Simulation summary

Calculations on an indium–phosphorus divacancy (V<sub>In</sub>–V<sub>P</sub>) in zinc-blende InP in F-43m (charge +1, spin 1/2, about Cs symmetry, nucleus: P with 3 In at 2.51 to 2.53 Å, 3.98 Å from the atom with the most spin, mean of 2 alike) with HSE (remark: the isotropic part lacks core polarization) yield a ³¹P A-tensor principal component of least magnitude of 60.8 MHz, a ³¹P hyperfine parameter A<sub>yy</sub> (principal value of intermediate magnitude) of 61.6 MHz and a ³¹P HFC A<sub>zz</sub> (principal value of largest magnitude) of 83.9 MHz.